First-principles data

Task: estimate the Slack's formula on r2SCAN+rVV10's elastic constants result for CuScSe2 (C2/m).
Answer: κL (Slack, 300 K) 5.1 W/(m K)

Q: What does Slack's formula on r2SCAN's elastic constants give for SrGeTeO6 (P312)?
A: The κL (Slack, 300 K) is 7.6 W/(m K).